Simulation summary

When an O atom (bonded to 2 Ga and 1 Zn; 3.21 Å from the defect) at an O vacancy (charge 0; the missing O was bonded to 1 In and 2 Ga; nearest metals Ga at 1.5 Å, In at 1.7 Å, Ga at 2.5 Å, Zn at 3.3 Å and In at 3.4 Å) in low-density amorphous InGaZnO4 (5.53 g/cm³) is calculated with r2SCAN (remark: such values missed their lab check; a learned potential made the glass), the ¹⁷O quadrupolar coupling constant C_Q is 6.03 MHz and the quadrupolar asymmetry is 0.20.

When an O atom (neighbours Ga at 1.81 Å (which has 4 O), In at 2.18 Å (7 O), In at 2.21 Å (6 O), In at 2.63 Å (5 O); 2.59 Å from the defect) at interstitial H (charge -1; as H on metal; nearest metals In at 1.9 Å, In at 2.0 Å, Ga at 2.8 Å, Ga at 3.0 Å and In at 3.1 Å) in amorphous mixed oxide of indium, gallium and zinc in the atomic proportions 10:1:1 is calculated with r2SCAN (remark: such values missed their lab check; a learned potential made the glass; usually not the lowest form at this charge), the ¹⁷O quadrupolar coupling constant C_Q is 3.48 MHz and the quadrupolar asymmetry is 0.45.

When an O atom (bonded to 1 In and 2 Ga; 3.10 Å from the defect) at interstitial H (charge -1; as H on metal; nearest metals In at 1.9 Å, In at 2.0 Å, Zn at 2.5 Å, Ga at 2.7 Å and Zn at 3.1 Å) in amorphous mixed oxide of indium, gallium and zinc in the atomic proportions 2:2:1 is calculated with HSE06 on r2SCAN geometries (remark: such values missed their lab check; a learned potential made the glass; usually not the lowest form at this charge; includes a lasting rearrangement of the glass; the sign means little, as η is near 1), the ¹⁷O quadrupolar coupling constant C_Q is -4.30 MHz.

When an O atom (bonded to 2 In and 2 Zn at 1.94 to 2.23 Å) in amorphous mixed oxide of indium, gallium and zinc in the atomic proportions 5:1:6 (pristine, quenched model 2) is calculated with HSE06 on r2SCAN geometries (remark: such values missed their lab check; a learned potential made the glass), the ¹⁷O quadrupolar coupling constant C_Q is 2.78 MHz.

When an O atom (bonded to 2 In and 1 Ga; 2.79 Å from the defect) at interstitial H (charge -1; as H on metal; nearest metals Ga at 1.6 Å, Ga at 2.4 Å, In at 2.4 Å, Zn at 2.5 Å and Zn at 3.2 Å) in amorphous mixed oxide of indium, gallium and zinc in the atomic proportions 1:1:2 is calculated with r2SCAN (remark: such values missed their lab check; a learned potential made the glass; usually not the lowest form at this charge), the ¹⁷O quadrupolar coupling constant C_Q is 5.16 MHz and the quadrupolar asymmetry is 0.84.

When an O atom (bonded to 3 In and 1 Ga; 3.02 Å from the defect) at interstitial H (charge +1; as a hydroxyl; nearest metals Ga at 2.4 Å, In at 2.6 Å, In at 2.9 Å, In at 2.9 Å and In at 3.1 Å) in amorphous mixed oxide of indium, gallium and zinc in the atomic proportions 3:2:1 is calculated with r2SCAN (remark: such values missed their lab check; a learned potential made the glass; includes a lasting rearrangement of the glass), the ¹⁷O quadrupolar coupling constant C_Q is -2.79 MHz and the quadrupolar asymmetry is 0.50.

We ran r2SCAN with semicore states on an O atom (bonded to 1 In, 1 Ga and 1 Zn at 1.81 to 2.11 Å) (the lower in coupling of 2 such) in amorphous In-Ga-Zn oxide (In:Ga:Zn = 1:3:2) (defect-free, quenched sample 7) (remark: such values missed their lab check; a learned potential made the glass) and found that its ¹⁷O quadrupolar coupling constant C_Q is 5.30 MHz.

When an O atom (bonded to 3 In and 1 Zn at 2.12 to 2.20 Å) in amorphous In-Ga-Zn oxide (In:Ga:Zn = 5:1:3) (defect-free, quenched sample 1) is calculated with r2SCAN (remark: such values missed their lab check; a learned potential made the glass), the ¹⁷O quadrupolar coupling constant C_Q is 2.90 MHz and the quadrupolar asymmetry is 0.66.

When an O atom (bonded to 3 In and 1 Zn at 1.98 to 2.18 Å) in amorphous ternary oxide containing indium and zinc in a mole ratio of 1 to 1 (pristine, quenched model 1) is calculated with HSE06 on r2SCAN geometries (remark: such values missed their lab check; a learned potential made the glass), the ¹⁷O quadrupolar coupling constant C_Q is 1.99 MHz.

When an O atom (bonded to 1 Ga and 2 Zn; 3.38 Å from the defect) at an O vacancy holding one H (charge -1; as H on metal; the missing O was bonded to 2 Ga and 1 Zn; nearest metals Ga at 1.9 Å, Zn at 1.9 Å, Ga at 2.4 Å, Zn at 3.2 Å and Ga at 3.3 Å) in amorphous Ga-Zn oxide (Ga:Zn = 1:1) is calculated with r2SCAN (remark: such values missed their lab check; a learned potential made the glass; metals trap two of the electrons, and in HSE06 such forms are almost never as stable as charge +1), the ¹⁷O quadrupolar coupling constant C_Q is 5.57 MHz and the quadrupolar asymmetry is 0.54.

When an O atom (bonded to 1 Ga and 3 Zn; 3.27 Å from the defect) at an O vacancy (charge +2; the missing O was bonded to 4 Zn; nearest metals Zn at 2.2 Å, Zn at 2.3 Å, Zn at 2.5 Å, Zn at 2.6 Å and Zn at 2.7 Å) in amorphous mixed oxide of indium, gallium and zinc in the atomic proportions 1:3:6 is calculated with r2SCAN (remark: such values missed their lab check; a learned potential made the glass), the ¹⁷O quadrupolar coupling constant C_Q is 2.37 MHz and the quadrupolar asymmetry is 0.43.

When an O atom (bonded to 4 In at 2.08 to 2.39 Å) in amorphous In2O3 (defect-free, quenched sample 1) is calculated with r2SCAN with semicore states (remark: such values missed their lab check; a learned potential made the glass), the ¹⁷O quadrupolar coupling constant C_Q is 1.99 MHz.

We ran LAK on r2SCAN geometries on an O atom (bonded to 2 In and 1 Ga at 1.84 to 2.20 Å) in amorphous mixed oxide of indium, gallium and zinc in the atomic proportions 2:1:2 (pristine, quenched model 3) (remark: such values missed their lab check; a learned potential made the glass) and found that its ¹⁷O quadrupolar coupling constant C_Q is 5.36 MHz.

We ran HSE06 on r2SCAN geometries on an O atom (bonded to 2 In and 1 Zn at 1.92 to 2.08 Å) in amorphous ternary oxide containing indium and zinc in a mole ratio of 1 to 2 (pristine, quenched model 2) (remark: such values missed their lab check; a learned potential made the glass) and found that its ¹⁷O quadrupolar coupling constant C_Q is 4.07 MHz.

We ran r2SCAN on an O atom (bonded to 3 In; 2.98 Å from the defect) at interstitial H (charge -1; as a hydroxyl; nearest metals Ga at 2.5 Å, In at 2.6 Å, In at 2.8 Å, In at 2.9 Å and In at 3.0 Å) in amorphous ternary oxide containing indium and gallium in a mole ratio of 1 to 1 (remark: such values missed their lab check; a learned potential made the glass; metals trap two of the electrons, and in HSE06 such forms are almost never as stable as charge +1; includes a lasting rearrangement of the glass) and found that its ¹⁷O quadrupolar coupling constant C_Q is 3.43 MHz and its quadrupolar asymmetry is 0.51.

We ran HSE06 on r2SCAN geometries on an O atom (bonded to 2 In and 1 Ga; 3.81 Å from the defect) (the lower in coupling of 2 such) at an O vacancy holding two H (charge 0; as two H on metals; the missing O was bonded to 3 In; nearest metals In at 2.1 Å, In at 2.1 Å, In at 2.1 Å, Ga at 3.2 Å and Zn at 3.7 Å) in amorphous In-Ga-Zn oxide (In:Ga:Zn = 1:2:1) (remark: such values missed their lab check; a learned potential made the glass) and found that its ¹⁷O quadrupolar coupling constant C_Q is 4.50 MHz.

We ran LAK on r2SCAN geometries on an O atom (bonded to 4 In at 2.16 to 2.23 Å) in amorphous mixed oxide of indium, gallium and zinc in the atomic proportions 3:1:2 (pristine, quenched model 6) (remark: such values missed their lab check; a learned potential made the glass) and found that its ¹⁷O quadrupolar coupling constant C_Q is 2.68 MHz.